First-principles data

Compound  Symmetry  Functional  Result
YAuH2O4  Pm, no. 6  PBE  Y–neighbour distance averaged over the 6 closest atoms 2.316 angstrom; Au–neighbour distance averaged over the 6 closest atoms 2.247 angstrom
Be2LaYO5  Cc, no. 9  PBEsol  Y–neighbour distance averaged over the 6 closest atoms 2.332 angstrom